DFT (r2SCAN) predicts that Mg substituting for Al at the Σ3 (112)[1-10] symmetric tilt grain boundary in CsCl-type IrAl (substituting on the most open Al site, one solute atom per 0.88 nm²) (remark: not checked against measurements) has a segregation energy relative to a substitutional site in bulk IrAl (negative = favorable segregation) of 0.08 eV.